Calculated properties

Compound  Space group  Case  Theory  Remark  Result
Y,Mo-codoped polar orthorhombic HfO2 (Pca2₁) with 12.5% Y and 6.25% Mo on the cation sites  -  unstressed, disorder represented by a single Hf26Y4Mo2O64 quasirandom cell  DFT-PBEsol  not checked against measurements  Hill bulk modulus 186 GPa; Hill shear modulus 96 GPa
the aqueous cleavage of the Si-O bond of Si(OSiH3)F2-OSiH3 (a cluster model of SiO2) by acid hydrolysis with H3O⁺  -  2 further explicit waters, etchant at 1 mol/L, associative path  ωB97M-V/SMD//B3LYP-D4  this method missed its lab check; probably too high, as the hydronium must stay beside the bond  Gibbs energy of the third transition state relative to the separated reactants (Si-O breaks and H transfer, 25 °C) 83.7 kJ/mol; Gibbs energy of the product complex relative to the separated reactants (25 °C) 50.7 kJ/mol
amorphous In-Ga-Zn oxide (In:Ga:Zn = 3:2:1)  -  Zn atom (bonded to 4 O; to 5 O without the defect; 2.24 Å from the defect) at an O vacancy (charge 0; the missing O was bonded to 2 In, 1 Ga and 1 Zn; nearest metals In at 1.7 Å, Ga at 1.8 Å, Zn at 2.2 Å, In at 2.4 Å and In at 3.4 Å)  DFT (r2SCAN)  such values missed their lab check; a learned potential made the glass  quadrupole coupling C_Q of ⁶⁷Zn 21.1 MHz; field-gradient asymmetry η 0.24
wurtzite aluminium nitride  No. 186  osmium incorporated on the aluminum sublattice (OsAl), S = 3/2 center, net charge -2, symmetry ~C3v  hybrid DFT (HSE06)  -  net spin on all the Al atoms 0.37 electrons; net spin on all the N atoms 0.65 electrons; net spin on all the Os atoms 1.98 electrons
quartz-type germanium(IV) oxide  -  phosphorus–aluminum complex (PGe–AlGe), ground-state structure at each charge state q  hybrid DFT (HSE06)  the supercell may bias an open shell's anisotropy; its two charges lie on unlike sites or axes; not checked against measurements  transition level above the valence band top at a hydrostatic volume change of -1.5% (+1/0) 0.840 eV; transition level above the valence band top at a hydrostatic volume change of +1.5% (+1/0) 0.824 eV; transition level above the valence band top at -2% biaxial strain in the (001) plane (+1/0) 0.851 eV; transition level above the valence band top at +2% biaxial strain in the (001) plane (+1/0) 0.791 eV; transition level above the valence band top at -1% strain under uniaxial stress along [100] in the most favourable orientation (+1/0) 0.837 eV; transition level above the valence band top at +1% strain under uniaxial stress along [100] in the most favourable orientation (+1/0) 0.819 eV
silicon nitride wet-etch step in which aqueous HF with H3PO4 breaks the Si-N bond of the model cluster SiH(OH)2-NHSiH3  -  extra explicit H2O: 3, etchant: 1 mol/L, preassociated, mechanism: associative  PBE0-D3(BJ)/SMD//B3LYP-D4  this method missed its lab check  Gibbs energy of the reactant complex relative to the separated reactants (25 °C) 10.7 kJ/mol; Gibbs energy of the first transition state relative to the separated reactants (Si-F forms and 2 H transfers, 25 °C) 38.9 kJ/mol; Gibbs energy of the intermediate relative to the separated reactants (adduct, 25 °C) -15.7 kJ/mol; Gibbs energy of the product complex relative to the separated reactants (25 °C) -54.6 kJ/mol
monoclinic tungstia  No. 14  nitrogen incorporated on the oxygen sublattice (NO), 4e site, 2-fold W coordination, ⟨d⟩ = 1.97 Å  r2SCAN with HSE06 band edges + a polaron self-interaction correction  the host's gap is unsure; this method missed its lab check  transition level above valence band (+4/-1) 1.87 eV; transition level below conduction band (+4/-1) 1.23 eV
Al2O3/Si(001)  -  Al atom (bonded to 4 O at 1.75 to 1.79 Å; 3.2 Å from the defect's centre; 1.7 Å into the amorphous Al2O3 from the interface) at a Si dangling bond (backed by two Si and one O) with P in place of the Si (charge -1; spin moment 1 μB; 0.8 Å into the Si from the interface) in a stack  PBEsol ΔSCF on HSE06 geometries  atoms' shifts narrowly missed their lab check; one small model of the interface; the mean of any spin-split line; includes a wider rearrangement of the stack; the frozen core made Al's shifts 12% off in test molecules  core-level Al 2p binding-energy shift (relative to the mean line inside the amorphous Al2O3 without the defect) -1.33 eV
atomic I adsorbed on Ru/Si-terminated CsCl-type RuSi(110) precovered with 14.4 Si per nm²  -  simulation cell of 0.97 nm² in the surface plane  optB88-vdW//rev-vdW-DF2  the same calculation in rev-vdW-DF2 missed its lab check on clean surfaces; the surface itself rearranges  adsorption energy (negative if bound) -2.47 eV; change in adsorption energy from the clean surface (positive if weaker) 0.20 eV
α-beryllium monoxide  -  fluorine–fluorine complex (FO–FO), ground-state structure at each charge state q  DFT (r2SCAN)  not checked against measurements  lowest principal value of the elastic dipole (positive if it expands the crystal) (charge 0) 3.4 eV; middle principal value of the elastic dipole (positive if it expands the crystal) (charge 0) 13.7 eV; highest principal value of the elastic dipole (positive if it expands the crystal) (charge 0) 19.4 eV
beta-Ga2O3  C2/m  Si on Ga's site next to Ti on Ga's site, charge +1, spin 1/2, on the Ga site with 4 O at a mean 1.84 Å and the Ga site with 6 O at a mean 2.00 Å, about Cs symmetry, nucleus: O with 1 Si at 1.65 Å and 1 Ti at 2.08 Å, 2.08 Å from the atom with the most spin  hybrid DFT (HSE06)  -  principal ¹⁷O hyperfine value (smallest in size) 1.57 MHz; principal ¹⁷O hyperfine value (middle in size) 2.48 MHz; principal ¹⁷O hyperfine value (largest in size) 2.68 MHz; core-polarization part of the isotropic ¹⁷O hyperfine coupling -0.80 MHz
gas-phase dissociative electron attachment e⁻ + InMe(NHtBu) → InMe + NHtBu⁻  -  -  CCSD(T)//ωB97X-D3(BJ)  not checked against measurements  thermochemical threshold energy at 0 K 0.59 eV
a-In-Zn-O (cation ratio In:Zn = 1:5)  -  O atom (bonded to 2 In and 2 Zn; 3.26 Å from the defect) at an O vacancy holding one H (charge -1; as H on metal; the missing O was bonded to 1 In and 3 Zn; nearest metals Zn at 1.7 Å, Zn at 1.9 Å, In at 2.1 Å, Zn at 2.6 Å and Zn at 2.9 Å)  DFT (r2SCAN)  such values missed their lab check; a learned potential made the glass; it may ionize in a larger cell; metals trap two of the electrons, and in HSE06 such forms are almost never as stable as charge +1  quadrupole coupling C_Q of ¹⁷O 2.87 MHz; field-gradient asymmetry η 0.42
7-cation-layer free-standing (0001) slab of hexagonal wurtzite GaN (P63mc)  -  (2×2) cell, OH⁻(ads) on the (+) face, H⁺(ads) on the (−) face, 3 of each per 35 Å²  r2SCAN+rVV10  not checked against measurements; sensitive to the arrangement of H; the k-mesh can miss a band edge  ionisation energy (polarization's positive face) 5.13 eV; ionisation energy (polarization's negative face) 4.17 eV; electron affinity (polarization's positive face) 2.92 eV; electron affinity (polarization's negative face) 1.96 eV; calculated band gap (counting any surface states) 2.20 eV
hexagonal La2O3, clean (0001) surface  -  ordered monolayer of the phosphonic acid C12H27O3P (R-PO(OH)2 → RPO3H* + H*, R = dodecyl, H* on a surface anion), grafting density 3.74 molecules/nm², 2 per simulation cell  rev-vdW-DF2  not checked against measurements; protons moved, so the layer isn't quite the equation's product; includes a rearrangement of the surface  reaction energy per molecule (from the uncoated surface and the gas, negative if favourable) -4.39 eV; reaction energy per area (from the uncoated surface and the gas, negative if favourable) -16.4 eV/nm²
amorphous mixed oxide of indium, gallium and zinc in the atomic proportions 3:1:1  -  O atom (bonded to 4 In; 2.63 Å from the defect) at an O vacancy holding two H (charge +2; as one H on metal and a hydroxyl; the missing O was bonded to 2 In and 1 Ga; nearest metals Ga at 1.7 Å, In at 2.3 Å, In at 2.9 Å, In at 3.3 Å and Zn at 3.4 Å)  DFT (r2SCAN)  not checked against measurements; a learned potential made the glass; includes a lasting rearrangement of the glass; without the cell's charged background, about 0.2 eV higher per unit of positive charge; with the core hole its sign may differ  initial-state O 1s binding-energy shift (relative to its element's mean in the defect-free film) 0.94 eV; initial-state O 1s binding-energy shift (relative to the same atom without the defect) 0.24 eV
substitutional Ti on the Mo site of freestanding single-layer Janus MoSSe (2H phase)  -  -  r2SCAN+rVV10 with spin–orbit coupling  such values missed their lab check  transition level above valence band (+1/0) -0.19 eV; transition level below conduction band (+1/0) 1.79 eV; transition level relative to the vacuum level (+1/0) -6.01 eV; transition level above valence band (0/-1) 0.64 eV; transition level below conduction band (0/-1) 0.95 eV; transition level relative to the vacuum level (0/-1) -5.17 eV
gaseous ScCp2H⁻  -  doublet, anion of: bis(cyclopentadienyl)hydridoscandium  ωB97X-D3(BJ)  -  Hirshfeld charge on the Sc atom 0.16 e; least positive Hirshfeld charge on one cyclopentadienyl ligand -0.44 e; most positive Hirshfeld charge on one cyclopentadienyl ligand -0.43 e; Hirshfeld charge on the lone H on the central Sc -0.28 e; Hirshfeld spin population on the Sc atom 0.72; Hirshfeld spin population on each cyclopentadienyl ligand 0.14
Si-rich a-SiN:H with 13 at.% H (Si52N56H16 model)  -  reaction Si-Si + HCl → Si-Cl + H-Si of one molecule with one Si-Si bond, at a 2.44 Å bond chosen as representative, where the Si under attack is bound to 3 N and 1 Si and the departing Si to 3 N and 1 Si, the latter's back bonds at 90°, 114° and 119° to the bond  r2SCAN on r2SCAN+rVV10 geometries  barely checked against measurements; the glass is a bond-switching model; probably about 0.2 eV too low, to judge by coupled cluster on molecules  transition-state energy (relative to the free gas and the empty glass) 4.25 eV; activation barrier (from the molecule's lowest state beside the bond) 0.06 eV
Si-Br bond cleavage in SiH2(SiH3)-Br (cluster model of halogen-etched Si) by aqueous HF2⁻  -  3 added explicit waters, c(etchant) = 1 mol/L, along the associative path  LC-ωPBE-D3(BJ)/SMD//B3LYP-D4  this method missed its lab check; the change with temperature is unreliable; rough, as its top isn't a saddle  log10 of the Eyring rate per bond in s⁻¹ (80 °C, 1 mol/L of etchant) 7.4
zinc-blende GaAs  F-43m  S on As's site next to Zn on Ga's site, charge 0, C3v symmetry, atom: the defect's S, with 3 Ga and 1 Zn as neighbours  PBEsol at r2SCAN's lattice  -  single-atom (Einstein) wavenumber (stiffest axis, with all other atoms held, 64-site cell, one k-point) 242 cm-1
Cu2O  Pn-3m  Zn on Cu's site next to a vacancy of Cu, charge 0, atom: Zn with 4 O at 2.02 Å, part of the defect  r2SCAN ΔSCF  such values missed their lab check, which had only other elements  initial-state part of the Zn 2p shift (relative to Zn on Cu's site at charge +1) -2.06 eV
reaction Al(CH3CH(CH2)CH3)2(Me-amd)* → Al(CH3CH(CH2)CH3)2* + Me-amd* on Al-terminated NiAl(100)  -  Me-amd: N,N'-dimethylacetamidinate  r2SCAN+rVV10//rev-vdW-DF2  this method puts whole depositions too far uphill  reaction energy (each species adsorbed separately) -0.09 eV
cubic Sc2O3  Ia-3  vacancy of Sc, on the Sc site with 6 O neighbours at a mean 2.12 Å, net spin 1 μB at charge -2 and 0 μB at charge -3  DFT (r2SCAN)  one charge is never the lowest (negative U)  mass-weighted displacement ΔQ between the charge states (-2/-3) 1.62 amu^½ Å; largest displacement of an atom between the charge states (-2/-3) 0.13 Å
Hf0.25Zr0.75O2 + 3.12 at.% Ba (cation basis), orthorhombic Pbca, antipolar, with 1.56% of O sites empty to balance the dopant charge  -  unstressed, disorder represented by a single Zr24Hf7BaO63 quasirandom cell  DFT (r2SCAN)  not checked against measurements  shortest edge of the pseudocubic cell 5.041 Å; middle edge of the pseudocubic cell 5.123 Å; longest edge of the pseudocubic cell 5.284 Å
a-In-Zn-O (cation ratio In:Zn = 1:3)  -  O atom (bonded to 1 In and 3 Zn; 3.05 Å from the defect) at an O vacancy (charge +2; the missing O was bonded to 1 In and 3 Zn; nearest metals Zn at 2.2 Å, Zn at 2.4 Å, Zn at 2.4 Å, In at 2.6 Å and Zn at 3.1 Å)  DFT (r2SCAN)  such values missed their lab check; a learned potential made the glass  quadrupole coupling C_Q of ¹⁷O 3.00 MHz; field-gradient asymmetry η 0.88
α-cristobalite SiO2(101) slab bearing 4.9 single silanols (≡Si-OH) per square nanometer of surface  -  band of the Hf-N stretch of N bonded to two C and Hf (mixed with the skeletal bend at N bonded to two C and Hf; symmetric N-C stretch of CH3 bonded to N; one mode per cell) at the reacting site before the step O-Hf(C5H5)(NMe2)(OH)* + H2O → O-Hf(C5H5)(OH)2* + HNMe2 (earlier: HfCp(NMe2)3 binds at O-H and loses NMe2 as HNMe2, then H2O replaces the grafted group's NMe2 with OH, releasing HNMe2), lateral cell size 1.6 nm²  DFT-PBEsol  not checked against measurements; rough, from few k-points  infrared intensity (per cell, summed over both in-plane directions) 61 km/mol
the reaction chd* → cyclo[CH2CHCHCHCHCH]* + H* on Ir(111) precovered with 1.9 (MeCp) per nm²  -  1.61 nm² cell, chd: 1,3-cyclohexadiene  harmonic transition-state theory on optB88-vdW//rev-vdW-DF2  the same calculation in rev-vdW-DF2 missed its lab check on clean surfaces' barriers; may be too fast, as any rise to the separated fragments isn't counted  log10 of the forward rate constant in s⁻¹ (200 °C) 6.1; log10 of the forward rate constant in s⁻¹ (300 °C) 7.4; log10 of the forward rate constant in s⁻¹ (400 °C) 8.3
amorphous Ga-Zn oxide (Ga:Zn = 1:2)  -  O atom (bonded to 1 Ga and 3 Zn; to 1 Ga and 2 Zn without the defect; 3.58 Å from the defect) at an O vacancy holding one H (charge -1; as H on metal; the missing O was bonded to 2 Ga and 1 Zn; nearest metals Zn at 1.8 Å, Ga at 1.9 Å, Ga at 2.1 Å, Zn at 2.7 Å and Ga at 3.4 Å)  LAK on r2SCAN geometries  such values missed their lab check; a learned potential made the glass; metals trap two of the electrons, and in HSE06 such forms are almost never as stable as charge +1  quadrupole coupling C_Q of ¹⁷O 3.34 MHz
InGaZnO4 (amorphous, low density, 4.75 g/cm³)  -  O atom (bonded to 2 In and 1 Ga; 3.85 Å from the defect) at two interstitial H from a split H2 (charge 0; as one H on metal and a hydroxyl; the metals nearest to either H are Zn at 1.9 Å, In at 1.9 Å, Ga at 2.4 Å, In at 2.5 Å and Zn at 3.2 Å)  HSE06 on r2SCAN geometries  such values missed their lab check; a learned potential made the glass  quadrupole coupling C_Q of ¹⁷O 5.04 MHz
O penetration into CoSi2(110) (Co/Si termination)  -  O coverage 4.9 nm⁻² (4 per cell), least strongly bound atom, lowest-energy adsorption site → lowest-energy subsurface site (depth ≤ 2.15 Å), others stay on the surface  r2SCAN+rVV10 + harmonic transition-state theory on rescaled rev-vdW-DF2 geometries and vibrations  not checked against measurements  log10 of the rate constant in s⁻¹ (200 °C) -19.2; log10 of the rate constant in s⁻¹ (300 °C) -13.6; log10 of the rate constant in s⁻¹ (400 °C) -9.7
cubic ordered In0.25Al0.75P  No. 215  magnesium in an interstitial position (Mg_i), atomically ordered alloy  hybrid DFT (HSE06)  a lower state may be missing; a less sure level; may be too deep; a charge may not be stable; the host's gap may be too narrow; this method missed its lab check  transition level above valence band (+2/+1) 2.11 eV; transition level below conduction band (+2/+1) 0.29 eV